Calculated properties

Formula  System  Method  Remark  Result
otherwise H-covered Si(001)-2×1 with rebonded SB steps  reaction BH3(g) → BH2* + H* (dissociative adsorption) at two neighbouring rebonded atoms at a step's foot (bare Ge and bare Ge), 4.73 nm² cell  HSE06-D3(BJ)//r2SCAN+rVV10  r2SCAN+rVV10 missed its lab check on barriers; a higher saddle may lie on the way; the saddle covers only a later part of the step  activation barrier (from the start of the path) 0.01 eV; transition-state energy (relative to the separated reactants) -1.42 eV; reverse barrier 0.52 eV
clean molybdenum (110) surface  reaction Mo(PhEt)2 → C16H19Mo* + H* (by C-H scission; Mo(PhEt)2 = bis(ethylbenzene)molybdenum) at a full inhibitor layer of bis(dimethylamino)dimethylsilane (bound by SiMe2(NMe2)2 → SiC6H17N2* + ½ H2; 2.0 per nm²), less one molecule per cell,, 1.54 nm² periodic slab model  optB88-vdW//r2SCAN+rVV10  not checked against measurements; a spectator ligand has slipped on or left its metal  activation barrier (from the adsorbed state) 0.04 eV
clean (111) surface of platinum  etch step NF3(g) → F (on 1 Pt) + NF2 (on 1 Pt) (NF3 breaking its N-F bond), in-plane supercell area: 1.07 nm2  rev-vdW-DF2//r2SCAN+rVV10  not checked against measurements; its electronic state is in doubt  activation barrier (from the adsorbed state) 0.19 eV; transition-state energy (relative to the separated reactants) 0.06 eV; reverse barrier 1.33 eV; overall barrier (largest rise from any state to a later one) 0.19 eV
FSG (SiOF) with 7 at.% F (modeled as Si36F8O68)  reaction Si-O + NH3 → Si-NH2 + H-O of one molecule with one Si-O bond, 3 typical bonds, averaged  r2SCAN on r2SCAN+rVV10 geometries  barely checked against measurements; the glass is a bond-switching model; probably about 0.2 eV too low, to judge by coupled cluster on molecules; at some sites it includes the molecule's move from another atom, where it may react more easily  activation barrier (from the molecule's lowest state beside the bond) 1.88 eV
a-SiO2 (4.1 OH/nm²)  reaction O-H* + Ru(acac)3 → O-Ru(acac)2* + Hacac (Ru(acac)3 = tris(acetylacetonato)ruthenium) at a full inhibitor layer of bis(dimethylamino)dimethylsilane (bound by SiMe2(NMe2)2 + H* → SiC4H12N* + C2H7N; 2.1 per nm²), 1.45 nm² periodic slab model  HSE06-D3(BJ)//r2SCAN+rVV10  not checked against measurements; crowded by its periodic images; one patch of a glass that a learned potential made; the slab has a lower form  activation barrier (from the adsorbed state) 3.35 eV
clean rutile TiO2(110) surface  ligand transfer O* + NbF5 → O-NbF4* + F*, which hands F to a top Ti atom (originally bonded to 5 O), in-plane supercell area: 1.15 nm2  HSE06-D3(BJ)//r2SCAN+rVV10  not checked against measurements; a higher saddle may lie on the way; sensitive to the slab's thickness  activation barrier (from the adsorbed state) 0.01 eV; transition-state energy (relative to the separated reactants) -1.96 eV; reverse barrier 0.13 eV; overall barrier (largest rise from any state to a later one) 0.01 eV
clean (100)-oriented TiN surface  reaction [C4H10O3P]* + Ru(chd)(CO)3 → [C4H10O3P]Ru(chd)(CO)2* + CO (Ru(chd)(CO)3 = tricarbonyl(1,3-cyclohexadiene)ruthenium) at a full inhibitor layer of butylphosphonic acid (bound by BuPO3H2 → PC4H10O3* + ½ H2; 5.6 per nm²), 1.78 nm² periodic slab model  optB88-vdW//r2SCAN+rVV10  not checked against measurements; from a constrained structure, not a true saddle; its electronic state is in doubt  activation barrier (from the adsorbed state) 8.20 eV
(110) face of germanium capped with chlorine atoms  reaction P(SiH3)3(g) + Cl* → P(SiH3)2* + SiH3Cl(g) (exchange with a surface group; the two bonds swap partners) at a surface Ge atom, 1.36 nm² simulation cell  HSE06-D3(BJ)//r2SCAN+rVV10  not checked against measurements; includes the strain of a crowded layer  activation barrier (from the adsorbed state) 2.25 eV; transition-state energy (relative to the separated reactants) 1.78 eV; reverse barrier (from the adsorbed products) 0.18 eV
a-HfO2 (6.7 OH/nm²)  reaction C2H5* → C2H4 + H* at a full inhibitor layer of iodoethane (bound by EtI → C2H5* + I*; 1.7 per nm²), 1.19 nm² periodic slab model  optB88-vdW//r2SCAN+rVV10  r2SCAN+rVV10 missed its lab check on layers' densities and losses; one patch of a glass that a learned potential made  activation barrier 1.90 eV; reaction energy (to the adsorbed products) 0.97 eV; reaction energy (to the separated products) 1.50 eV; desorption energy of the gaseous product 0.53 eV
H-terminated Si(111) except at the reaction site  reaction SiCl4(g) → SiCl3* + Cl* (dissociative adsorption) at two neighbouring top atoms (bare Si and bare Si), 1.15 nm² simulation cell  rev-vdW-DF2//r2SCAN+rVV10  r2SCAN+rVV10 missed its lab check on barriers  activation barrier (from the adsorbed state) 0.26 eV; transition-state energy (relative to the separated reactants) -0.12 eV; reverse barrier 2.57 eV; overall barrier (largest rise from any state to a later one) 0.26 eV
bilayer-stepped 4H-SiC(000-1), otherwise H-saturated  reaction H(g) + CH3* → CH2* + H2(g) (abstraction by a radical) at a surface Si atom at a step's edge, neighbouring Si atom carrying H, lateral cell area 2.62 nm²  HSE06-D3(BJ)//r2SCAN+rVV10  r2SCAN+rVV10 missed its lab check on barriers; a barrierless path may exist  activation barrier (from the adsorbed state) 0.28 eV; transition-state energy (relative to the separated reactants) 0.25 eV; reverse barrier (from the adsorbed products) 0.42 eV; overall barrier (largest rise from any state to a later one, desorption included) 0.28 eV
clean ruthenium (0001) surface  reaction Si(OH)(OtBu)3 → C12H27O4Si* + H* (by O-H scission; Si(OH)(OtBu)3 = tris(tert-butoxy)(hydroxy)silane), 1.01 nm² periodic slab model  RPBE//r2SCAN+rVV10  r2SCAN+rVV10 missed its lab check on barriers; crowded by its periodic images  activation barrier (from the adsorbed state) 1.05 eV; transition-state energy (relative to the separated reactants) 1.70 eV